beta-trisilicon tetranitride, Ti–Al complex (Ti_Si–Al_Si), charge 0, spin 1/2, about C1 symmetry, nucleus: N with 2 Si at 1.77 Å and 1 Al at 1.90 Å, with the most spin by r2SCAN on HSE06 geometries -> ¹⁴N nuclear quadrupole coupling constant 3.16 MHz, Voronoi spin population of the atom 0.596 electrons